We ran r2SCAN + T-matrix and Boltzmann transport on a Fe-on-Ga substitution (FeGa) in zinc-blende gallium arsenide in F-43m, #216 (neutral, 5 unpaired electrons, 1e20 defects/cm³) (remark: this method missed its lab check; leaves out scattering by the defect's spin or reorientation; the change in the bonds probably reaches beyond the atoms calculated) and found that its average defect scattering rate of 0.5 THz phonons from mass contrast alone is 0.00044 ns⁻¹, its average defect scattering rate of 1 THz phonons from mass contrast alone is 0.0084 ns⁻¹, its average defect scattering rate of 1.5 THz phonons from mass contrast alone is 0.063 ns⁻¹, its average defect scattering rate of 2 THz phonons from mass contrast alone is 0.48 ns⁻¹, its average defect scattering rate of 3 THz phonons from mass contrast alone is 2.1 ns⁻¹ and its average defect scattering rate of 4 THz phonons from mass contrast alone is 0.33 ns⁻¹. We ran PBEsol (partly with r2SCAN force constants) + T-matrix and Boltzmann transport on a C-on-Ge substitution (CGe) in zinc-blende GeSi in F-43m, #216 (ordered model, neutral, 1e20 defects/cm³) (remark: the same calculation in r2SCAN missed its lab check; the real, disordered material conducts heat much less well) and found that its average defect scattering rate of 0.5 THz phonons from mass contrast alone is 0.0081 ns⁻¹, its average defect scattering rate of 1 THz phonons from mass contrast alone is 0.13 ns⁻¹, its average defect scattering rate of 1.5 THz phonons from mass contrast alone is 0.67 ns⁻¹, its average defect scattering rate of 2 THz phonons from mass contrast alone is 2.5 ns⁻¹, its average defect scattering rate of 3 THz phonons from mass contrast alone is 26 ns⁻¹ and its average defect scattering rate of 4 THz phonons from mass contrast alone is 60 ns⁻¹. When Zn on Si's site in 4H-SiC in P63mc (4H polytype, hexagonal (h) Si site, charge -2, no free-carrier scattering, 1e20 defects/cm³) is calculated with r2SCAN + T-matrix and Boltzmann transport (remark: this method missed its lab check on dopants that give free carriers), the average defect scattering rate of 2 THz phonons from mass contrast alone is 0.14 ns⁻¹, the average defect scattering rate of 3 THz phonons from mass contrast alone is 0.85 ns⁻¹, the average defect scattering rate of 4 THz phonons from mass contrast alone is 3.6 ns⁻¹, the average defect scattering rate of 6 THz phonons from mass contrast alone is 56 ns⁻¹, the average defect scattering rate of 8 THz phonons from mass contrast alone is 130 ns⁻¹ and the average defect scattering rate of 12 THz phonons from mass contrast alone is 53 ns⁻¹. We ran PBEsol (partly with r2SCAN force constants) + T-matrix and Boltzmann transport on a substitutional H atom (HSi) in diamond cubic silicon in Fd-3m, #227 (charge +1, H relaxed off the site, like an interstitial beside a vacancy, no free-carrier scattering, 1e20 defects/cm³) (remark: the same calculation in r2SCAN missed its lab check on dopants that give free carriers; from a small supercell, whose images affect the defect strongly; rough, as an atom is too loosely held to be harmonic; sensitive to a small gap between the defect's levels) and found that its average defect scattering rate of 1 THz phonons from mass contrast alone is 0.029 ns⁻¹, its average defect scattering rate of 1.5 THz phonons from mass contrast alone is 0.15 ns⁻¹, its average defect scattering rate of 2 THz phonons from mass contrast alone is 0.48 ns⁻¹, its average defect scattering rate of 3 THz phonons from mass contrast alone is 3.9 ns⁻¹, its average defect scattering rate of 4 THz phonons from mass contrast alone is 17 ns⁻¹ and its average defect scattering rate of 6 THz phonons from mass contrast alone is 74 ns⁻¹.